{"formula": "zircon-type HfSiO₄", "case": "iridium-for-hafnium substitution (Ir_Hf), 1 in 8", "xc": "GGA-PBEsol", "remark": "doubtful", "calculated width of the largest electronic gap close to E_F [eV]": 1.772, "experiment": "undoped HfSiO4 (amorphous): band gap 6.0 eV"}
{"formula": "Mo₂VCsO₈", "sg": "P-3", "case": "tungsten-for-molybdenum substitution (W_Mo), 1 in 6", "xc": "r²SCAN0", "remark": "doubtful: the cells may differ in a second way, such as a distortion that only some of them made, so their differences needn't come from the stated change", "calculated width of the largest electronic gap close to E_F [eV]": 3.715, "calculated highest occupied to lowest unoccupied eigenvalue gap [eV]": 3.715}